{"formula": "bare Ru(0001) slab", "case": "surface Ru atom (bonded to 9 Ru, and to C of the adsorbate; 0.1 Å above the adsorbate-free surface's top heavy atom) beside reacted CoCp(CO)2 (split into C6H5CoO (on Ru) and CO (on Ru)), 0.99 nm⁻² coverage", "xc": "r²SCAN ΔSCF on r²SCAN+rVV10 geometries", "remark": "its lab check passed, but had no case like this; other products may be lower", "BE(Ru 3d5/2) relative to the Fermi edge with single-line experimental calibration [eV]": 279.94, "ruthenium 3d5/2 core-electron binding energy shift (ΔCEBE) from the same level in the substrate [eV]": -0.06, "Ru 3d5/2 CLS in the initial-state approximation, relative to the substrate peak [eV]": -0.23, "core-hole screening contribution to the Ru 3d5/2 BE shift relative to the substrate signal [eV]": 0.17}